Pca2_1 ZrO2 (011) slab in vacuum (8 cation layers), polar axis along c, 1 H2O adsorbed on each surface per 38 Å² cell by r2SCAN+rVV10 (remark: not checked against measurements; it may have no barrier to the lower form; only metastable) -> mean M–(μ_2-O) bond distance on the face with negative bound charge 2.03 angstrom, average Bader charge of O bonded to 2 cations at the negative polar face -1.27 e, mean M–(μ_3-O) bond distance on the face with negative bound charge 2.10 angstrom, average Bader charge of O bonded to 3 cations at the negative polar face -1.30 e, average length of the bond from OH to its 1 coordinating metal ion at the negative polar termination 1.96 angstrom, mean q_Bader of OH bound to 1 cation (P− surface) -0.62 e
freestanding (110)-oriented monoclinic Hf0.5Zr0.5O2 (P21/c) thin film with a thickness of 8 cation layers, alternating Hf/Zr atomic layers, clean surfaces by r2SCAN+rVV10 (remark: not checked against measurements) -> avg. O bond length (O CN = 2, lower-E_vac side) 1.99 angstrom, average Bader charge of O bonded to 2 cations at the surface with the lower vacuum level -1.24 e, avg. O bond length (O CN = 3, lower-E_vac side) 2.11 angstrom, average Bader charge of O bonded to 3 cations at the surface with the lower vacuum level -1.31 e
freestanding (100)-oriented monoclinic HfO2 (P21/c) thin film with a thickness of 3 cation layers, clean surface by r2SCAN+rVV10 (remark: not checked against measurements; it may have no barrier to the lower form; only metastable) -> avg. O bond length (O CN = 2, lower-E_vac side) 1.98 angstrom, average Bader charge of O bonded to 2 cations at the surface with the lower vacuum level -1.27 e, avg. O bond length (O CN = 3, lower-E_vac side) 2.15 angstrom, average Bader charge of O bonded to 3 cations at the surface with the lower vacuum level -1.35 e